HSE06 ΔSCF on r2SCAN+rVV10 geometries gives a C atom (in a molecule with no bond to the surface; bonded to 3 H and N; one of 4 alike) of intact adsorbed Hf(NEtMe)4 on trimethylsilylated α-cristobalite SiO$_2$(101) (2.4 OSiMe3/nm², 2.4 OH/nm²) (θ = 0.61 nm⁻²) (remark: its lab check passed, but had no case like this; one of several forms of this termination) a binding energy E$_b$ of the carbon 1s level with respect to the vacuum level of the surface without adsorbates (calibrated to one measured line) of 289.95 eV.
HSE06 ΔSCF on r2SCAN+rVV10 geometries predicts that a C atom (bonded to 3 H and Ga, and to Hf of the surface) of intact adsorbed GaMe3 on amorphous HfO$_2$ surface at a coverage of 6.7 F atoms per nm² (θ = 0.84 nm⁻²) (remark: its lab check passed, but had no case like this; one small patch, and a learned potential made the glass; the surface is metastable, as it has a lower form) has a binding energy E$_b$ of the carbon 1s level with respect to the vacuum level of the surface without adsorbates (calibrated to one measured line) of 289.44 eV.